Calculated properties

crystal & symmetry & case & method & remark & initial-state chemical shift of the hafnium 4f binding energy for one atom 3.0 Å from the centre of the defect, referenced to the perfect lattice [eV] & initial-state chemical shift of the hafnium 4f binding energy for one atom 3.5 Å from the centre of the defect, referenced to the perfect lattice [eV] & initial-state chemical shift of the hafnium 4f binding energy for one atom 3.9 Å from the centre of the defect, referenced to the perfect lattice [eV] \\
\hline
monoclinic HfO$_{2}$ & P2$_{1}$/c & complex formed by a carbon dopant on an oxygen site and an indium dopant on a hafnium site (CO–InHf), +3 charge state, on the oxygen site with 3 hafnium neighbors between 2.04 and 2.14 Å & r2SCAN meta-GGA & such values missed their lab check, which had only other elements & 0.94 & 0.80 & 0.45 \\